Simulation summary

Calculations on MgZrTeO$_6$ (P312) (biaxially strained by +3% in the (11-20) plane) with DFT (PBEsol) yield a strain energy of 10.19 meV/atom and a direction-averaged in-plane stress σ$_{ip}$ (positive for tension) of 3.893 GPa.
With HSE06 hybrid DFT, we obtain for MnP-type NiSi (biaxially strained by +2% in the (100) plane) (remark: doubtful) a strain energy of 6.569 meV/atom.
Calculations on InAl$_3$PSb$_3$ (R3m) (-2% strain applied along the [11-20] axis) with DFT-LDA yield a strain energy of 3.003 meV/atom and a uniaxial tensile stress (negative in compression) of -1.750 GPa.
With r2SCAN meta-GGA, we obtain for CuSn$_4$ (Ccce) (+2% strain applied along the [010] axis) (remark: doubtful) a strain energy of 1.442 meV/atom.
With r²SCAN+D3(BJ), we obtain for CdI2-type HfSe$_2$ (+1% strain applied along the [0001] axis) a strain energy of 0.204 meV/atom and a uniaxial tensile stress (negative in compression) of 0.338 GPa.
Calculations on zinc-blende CdTe (F-43m) (+4.5% shear strain between [001] and [110]) with Stillinger-Weber (force field) yield a strain energy of 3.854 meV/atom and a shear component of the stress tensor of 0.796 GPa.
Calculations on GaAlN$_2$ (P4/mmm) (+3% strain applied along the [100] axis) with DFT (PBEsol) yield a strain energy of 10.46 meV/atom and a uniaxial tensile stress (negative in compression) of 12.27 GPa.
Calculations on hexagonal La$_2$O$_3$ (P-3m1) (applied [0001]–[11-20] shear of +2.4%) with r2SCAN meta-GGA yield a strain energy of 1.889 meV/atom and a shear component of the stress tensor of 1.535 GPa.
Calculations on CsAuF$_6$ (R-3m) (biaxially strained by -0.5% in the (0001) plane) with PBEsol+D3(BJ) yield a strain energy of 0.496 meV/atom and a direction-averaged in-plane stress σ$_{ip}$ (positive for tension) of -0.241 GPa.
With PET-OMAD-S (machine-learned potential), we obtain for LiAg$_3$I$_4$ (I-42m) (biaxially strained by +2% in the (001) plane) a strain energy of 1.181 meV/atom and a direction-averaged in-plane stress σ$_{ip}$ (positive for tension) of 0.283 GPa.
With SevenNet-0 (machine-learned potential), we obtain for MgCdSe$_2$ (R3m) (-3.6% strain applied along the [0001] axis) a strain energy of 5.947 meV/atom and a uniaxial tensile stress (negative in compression) of -1.765 GPa.
With HISS, we obtain for Si$_5$C$_3$Ge$_2$ (I-4m2) (biaxially strained by +0.8% in the (001) plane) (remark: doubtful) a strain energy of 1.840 meV/atom.
With SevenNet-l3i5 (machine-learned potential), we obtain for Pb$_5$SnS$_4$Se$_2$ (P-3m1) (biaxially strained by +2.4% in the (11-20) plane) a strain energy of 7.891 meV/atom and a direction-averaged in-plane stress σ$_{ip}$ (positive for tension) of 1.840 GPa.
With r2SCAN meta-GGA, we obtain for AgBi$_3$S$_6$ (P-1) (-0.8% strain applied along the [010] axis) a strain energy of 0.347 meV/atom and a uniaxial tensile stress (negative in compression) of -0.513 GPa.
With PET-OMat-S (machine-learned potential), we obtain for cubic diamond (C) (-1.2% strain applied along the [111] axis) a strain energy of 3.043 meV/atom and a uniaxial tensile stress (negative in compression) of -14.28 GPa.
With MACE-MPA-0 (machine-learned potential), we obtain for SrMgS$_2$O$_8$ (R-3) (under biaxial strain of +3% in the (0001) plane, other dimensions fixed) a strain energy of 9.562 meV/atom and a direction-averaged in-plane stress σ$_{ip}$ (positive for tension) of 3.793 GPa.